Simulation summary

MnF3·3H2O (space group P21/c)
functional: r2SCAN+U+rVV10
electrons per atom (filled shells, Mn 3d): 4.8
band centre from the valence band top (filled shells, Mn 3d): -3.77 eV
electrons per atom (filled shells, O 2p): 5.1
band centre from the valence band top (filled shells, O 2p): -4.44 eV
electrons per atom (filled shells, H 1s): 0.3
band centre from the valence band top (filled shells, H 1s): -7.54 eV